First-principles data

CdPbAsSb [Cc] was studied in optB88-vdW, where its electronic DOS in a window of about ±0.2 eV centered on the Fermi energy equals 0.117 states/eV per atom.
BaSrSn2Se4 [P2/m] was studied in GW (G0W0 from HSE06), where its computed Eg equals 1.83 eV.